Within r²SCAN+rVV10, YPSe$_{3}$ (space group P6$_{3}$/m, No. 176) is found to have a net magnetic moment μ of 0.00 μB per atom.